According to r2SCAN+rVV10, the reaction OH* + HexSH → C6H13S* + H2O (HexSH = hexanethiol) on amorphous SiO2 with a methylated surface, used as a model of SiOCH, having 2.8 Si-CH3 and 1.4 OH per square nanometer (lateral cell area: 1.45 nm²) (remark: this method missed its lab check on barriers; one patch of a glass that a learned potential made; the slab may have a lower form) has a reaction barrier from the adsorbed state of 1.69 eV and a transition-state level, with the zero of energy at the separated reactants of 0.83 eV.
According to r2SCAN+rVV10, the etch step (*Si)2(*SiF)SiF + CF2(g) → (*Si)2SiF-CF2-*SiF (CF2 inserting into the Si-Si dimer bond) on Si(100)-(2×1), with one F on each dimer atom (1.18 nm² cell) (remark: this method missed its lab check on barriers; a barrierless path may exist) has an activation energy E_a with respect to the adsorbed reactant state of 0.21 eV, a transition-state energy minus the sum of the isolated reactant energies of -0.16 eV, an E_a (reverse) of 2.53 eV and a ΔE‡_overall (maximum of E_j − E_i with state j after state i) of 0.21 eV.